Computed values

formula; space group; functional; result
GaMg₆Sn₅; P2/m, monoclinic; DFT (r2SCAN); "optical dielectric constant (real part, 633 nm) -4.8; imaginary part of the dielectric function at 633 nm 14"
K2FeVS4; Fddd; r2SCAN+rVV10 shifted to the HSE06 gap; "refractive index for 589 nm light polarised parallel to the a-axis 2.96; n_b(589 nm) 2.28; refractive index n_c at 589 nm 2.20"
luzonite-type As₄GaIn₃; P4̄3m, cubic; r2SCAN+rVV10; bulk modulus B_0 63 GPa
AgAuMg₂; Fm3̄m, cubic; DFT (r2SCAN); "ħω_p 8.37 eV; r.m.s. Fermi speed 13.6 ×10⁵ m/s; product of electrical resistivity ρ and carrier mean free path λ 9.64 ×10⁻¹⁶ Ω m²"
La2Ga3Al3; P-6m2; DFT (r2SCAN); "smallest aluminum–aluminum separation d_min 2.74 Å; d_NN(Ga–Al) 2.75 Å; d_NN(La–Ga) 3.20 Å; d_NN(La–Al) 3.21 Å"
Ga₂InIr₅Y₂; P4/mbm, tetragonal; DFT (r2SCAN); resistivity–mean free path product along the worst axis 30.4 ×10⁻¹⁶ Ω m²
KRbS₄U; Cmcm, orthorhombic; r2SCAN+rVV10; volume 30 A^3/atom
In₂MgSc₃; C2/m, monoclinic; DFT (r2SCAN); net magnetic moment μ 0.0 μB/atom
RuGa; C2/m; DFT (r2SCAN); "absorption cross section per particle volume (C_abs/V) for a small sphere immersed in water, 400 to 700 nm 13 μm²/μm³; absorption cross section per particle volume (C_abs/V) for a small sphere immersed in water, 700 to 1350 nm 3.7 μm²/μm³"
PbGaIO6; P312; hybrid DFT (HSE06); "computed smallest direct band-gap energy E_g,dir 3.52 eV; computed band-gap energy (incl. SOC) 3.03 eV; computed minimum direct band gap with spin-orbit coupling 3.34 eV"
Pt₄RuTa₅; P4/mmm, tetragonal; DFT (r2SCAN); "d_NN(Ta–Ru) 2.74 Å; smallest platinum–platinum separation d_min 2.83 Å; smallest tantalum–tantalum separation d_min 2.83 Å"
ZrCo4Rh; F-43m; DFT (r2SCAN); "L* value 79; a* (CIELAB colour) 3; b* (CIELAB color) -3; chroma (C*_ab) 4"
Ga₂NNb₄; Pbam, orthorhombic; DFT (r2SCAN); "niobium 4d density of states at the Fermi energy per eV per niobium atom 0.64; gallium 4s density of states at the Fermi energy per eV per gallium atom 0.008; gallium 4p density of states at the Fermi energy per eV per gallium atom 0.097; nitrogen 2p density of states at the Fermi energy per eV per nitrogen atom 0.046"
Sc3Pt4In4; Immm; DFT (r2SCAN); "number of 3d electrons per scandium atom in filled states 1.7; Sc 3d-band center vs. E_F (occupied states) -2.44 eV; number of 5d electrons per platinum atom in filled states 9.0; Pt 5d-band center vs. E_F (occupied states) -3.55 eV; number of 5s electrons per indium atom in filled states 1.2; In 5s-band center vs. E_F (occupied states) -6.09 eV"
Cu₂F₉Ni; C2, monoclinic; r2SCAN+U; "d_NN(Cu–F) 1.86 Å; d_NN(Ni–F) 1.86 Å"
AlCoTiV; F4̄3m, cubic; DFT (r2SCAN); net magnetic moment μ 0.8 μB/atom